Computed values

We ran ωB97M-V//r2SCAN+rVV10 on the reaction O-H* + Hf(NMe2)4 → O-Hf(NMe2)3* + HNMe2 (with further changes of bonds; Hf(NMe2)4 = tetrakis(dimethylamido)hafnium) on 4H-SiC(0001), with one OH on each top Si atom (0.98 nm² cell) (remark: not checked against measurements; includes a surface proton's move; on the hexagonally stacked one of this polytype's two terraces) and found that its E(separated products) − E(separated reactants), with the surface annealed is -3.38 eV.
When H3PO4-mediated aqueous Si–O bond hydrolysis in the Si(NH2)3-OSiH3 cluster model of SiO_xN_y (3 additional explicit H₂O, etchant at 1 mol L⁻¹, associative reaction path) is calculated with B3LYP-D4/C-PCM (remark: this method missed its lab check; probably overstates the barrier, as another protonated group would leave first), the free energy difference at 25 °C between the two points that fix the ωB97M-V barrier (upper minus lower) is 95.9 kJ/mol.
When the Si interstitial (Si_i) in c-boron phosphide (zero net charge) is calculated with DFT (PBEsol) (remark: from a small supercell, whose images affect the defect strongly), the distance between Si and its nearest B neighbour is 1.90 angstrom, the radial force constant of the shortest Si–B pair is 15.4 eV/Å², the distance between Si and its nearest P neighbour is 2.09 angstrom, the radial force constant of the shortest Si–P pair is 16.4 eV/Å², the silicon–boron separation for the 2nd to 3rd closest neighbouring boron atoms is 2.19 angstrom and the k_stretch(Si–B) for the 2nd–3rd closest B atoms to Si is 4.0 eV/Å².
We ran optB88-vdW//rev-vdW-DF2 on cyclo[CH2CH2CH2CH2CH2CH2](ads) → cyclo[CH2CH2CH2CH2CH2CH](ads) + H(ads) on the Si-terminated (111) surface of C54-TiSi2 (remark: the same calculation in rev-vdW-DF2 missed its lab check) and found that its transition-state energy relative to the adsorbed reactant is 1.55 eV and its E_a,app (from the gas-phase reactant) is 1.01 eV.
We ran ωB97M-V/SMD//B3LYP-D4 with 12 explicit outer waters on the aqueous equilibrium [Mn(H2O)6]²⁺ + SO4²⁻ ⇌ [Mn(SO4)(H2O)5] + H2O (ligand, in any protonation state: sulfate) (remark: this method missed its lab check; the method's mean absolute error on like measurements is 1.8 log units) and found that its log10 of the complex formation constant at 25 °C is 3.6 and its Δ_rG⦵(25 °C) is -20.7 kJ/mol.
When an oxygen divacancy (V_O–V_O) in α-quartz silicon dioxide [P3221, No. 154] (in the q = +2 charge state) is calculated with r2SCAN meta-GGA (remark: such values missed their lab check; an unsure alignment; the frozen core may make Si's shifts 10 to 20% too large), the Si 2p E_B(defective) − E_B(pristine) in the initial-state picture for an atom 5.4 Å from the defect centre is 2.17 eV.
We ran rev-vdW-DF2 on SiHI adspecies on the Si termination of Mo3Si(110) and found that its net Bader charge of the adsorbate is -0.17 e, its ΔΦ upon adsorption (1 adsorbate per 1.35 nm²) is -0.03 eV and its highest unscaled harmonic adsorbate frequency ω_max is 2091 cm-1.
When the silylation channel of the gas-phase In(CH3)3 + SiH2Cl2 reaction leading to In(SiHCl2)(CH3)2 + CH4 is calculated with transition-state theory with Eckart tunneling on PBE0-D3(BJ)//ωB97X-D3(BJ) (remark: not checked against measurements), the log₁₀ of the rate coefficient in cm³ molecule⁻¹ s⁻¹ at 100 °C in the high-pressure limit is -31.0, the log₁₀ of the rate coefficient in cm³ molecule⁻¹ s⁻¹ at 200 °C in the high-pressure limit is -27.7, the log₁₀ of the rate coefficient in cm³ molecule⁻¹ s⁻¹ at 300 °C in the high-pressure limit is -25.5 and the log₁₀ of the rate coefficient in cm³ molecule⁻¹ s⁻¹ at 400 °C in the high-pressure limit is -23.9.
We ran B2GP-PLYP-D3(BJ)//ωB97X-D3(BJ) on the gas-phase ion-pair formation e⁻ + InMe3(NMe3) → InMe3⁻ + NMe3⁺ + e⁻ (remark: not checked against measurements) and found that its thermochemical onset at 0 K is 8.39 eV.
We ran r2SCAN meta-GGA on a S–Ag defect pair (S_O–Ag_Zn) in wurtzite zinc(II) oxide [P63mc, No. 186] (charge -1, atom: Ag with 3 O at 2.27 to 2.29 Å, 1 S at 2.45 Å and 2 Zn at 2.86 to 2.87 Å, part of the defect) and found that its ground-state q_Bader(Ag) is 0.49 e.
We ran r2SCAN meta-GGA on F on O's site in amorphous In-Zn oxide (In:Zn = 1:5) (at an O site originally bonded to Zn at 2.00 Å, Zn at 2.11 Å, In at 2.15 Å, In at 2.21 Å) (remark: a learned potential made the glass; not checked against measurements; one site in one model; in a larger cell the conduction band may take its electrons) and found that its E_CBM - E(+1/-1) is -0.98 eV.
When Ta at the (10-11)[1-210] symmetric tilt grain boundary in hcp Ru (substituting for Ru, 2.53 solute atoms per nm²) is calculated with r2SCAN + Landauer transport (remark: this method missed its lab check on pure metals' clean boundaries; may not be converged), the change in specific resistance relative to the clean grain boundary is 0.122 fΩ m², the RA is 0.406 fΩ m², the average electron reflection coefficient is 39.8 % and the Landauer–Büttiker conductance per unit area is 0.9791 ×10¹⁵ S/m².
When the reaction OH* + BuSH → SBu* + H2O (BuSH = butanethiol) on Ru(0001) surface covered by disordered RuO2 with 3.8 OH/nm² (Ru native-oxide model) (1.57 nm² supercell, gas pressure 10 Pa) is calculated with transition-state theory on r2SCAN+rVV10 (remark: this method missed its lab check on sticking probabilities; one patch of a glass that a learned potential made; other bonds change too), the log10 of the site-normalised net rate (s⁻¹) at 150 °C, parallel reactions not considered is 2.3, the log10 of the site-normalised net rate (s⁻¹) at 250 °C, parallel reactions not considered is 4.0, the log10 of the site-normalised net rate (s⁻¹) at 350 °C, parallel reactions not considered is 4.1 and the log10 of the site-normalised net rate (s⁻¹) at 450 °C, parallel reactions not considered is 3.6.
We ran transition-state theory on r2SCAN+rVV10 on the reaction O-H* + HfCp2Me2 → O-Hf(C5H5)Me2* + CpH (HfCp2Me2 = bis(cyclopentadienyl)dimethylhafnium) at a full inhibitor layer of acetylacetone (enol) (bound by Hacac + OH* → C5H7O2* + H2O; 3.3 per nm²), less one molecule per cell, on a-HfO2 with a surface OH coverage of 6.7 per nm² (1.19 nm² supercell, gas pressure 10 Pa) (remark: not checked against measurements; from a constrained structure, not a true saddle; one patch of a glass that a learned potential made; the final products' energy is unknown; with estimated vibrations) and found that its log10 of the site-normalised net rate (s⁻¹) at 150 °C, parallel reactions not considered is -45.2, its log10 of the site-normalised net rate (s⁻¹) at 250 °C, parallel reactions not considered is -37.1 and its log10 of the site-normalised net rate (s⁻¹) at 350 °C, parallel reactions not considered is -31.5.
When Al3 Ru2 [I4/mmm, No. 139] (cell and coordinates from the r²SCAN meta-GGA) is calculated with LAK, the Sharvin conductance per unit area through the (001) plane is 0.285 ×10¹⁵ S/m², the Sharvin conductance per unit area through the (100) plane is 0.486 ×10¹⁵ S/m², the Sharvin conductance per unit area through the (110) plane is 0.511 ×10¹⁵ S/m², the Sharvin conductance per unit area through the (101) plane is 0.479 ×10¹⁵ S/m² and the Sharvin conductance per unit area through the (111) plane is 0.508 ×10¹⁵ S/m².
We ran r2SCAN with HSE06 band edges on the Fe interstitial (Fe_i) in c-silicon (dopant-favourable growth limit, μ_Fe − μ_Fe(elemental) = -0.84 eV) (remark: a lower state may be missing) and found that its formation energy at the VBM for charge state +1 is 1.96 eV, its formation energy at the VBM for charge state 0 is 2.37 eV and its formation energy for E_F in the middle of the band gap is 2.37 eV.